Computed values

With r2SCAN+rVV10, we obtain for monoclinic Pb3Sn4S8 in C2/m, monoclinic an electronic density of states at the Fermi level N(EF) of 0.019 per eV per atom.

Calculations on tetragonal Ta4Nb4Mo in I4/mmm, tetragonal with r2SCAN yield a formation energy of -0.1 eV per atom.

Calculations on Ba2PH in P21/c with r2SCAN+rVV10 yield a n(Ba 5p) per atom summed over filled states of 6.0, a barium 5p band centre (filled states only, valence band top at zero) of -13.03 eV, a n(P 3p) per atom summed over filled states of 5.0, a phosphorus 3p band centre (filled states only, valence band top at zero) of -0.75 eV, a n(H 1s) per atom summed over filled states of 1.6 and a hydrogen 1s band centre (filled states only, valence band top at zero) of -2.72 eV.

With r2SCAN, we obtain for orthorhombic Zr2ON2 in Pnma, orthorhombic a theoretical smallest direct band-gap energy Eg,dir of 0.23 eV.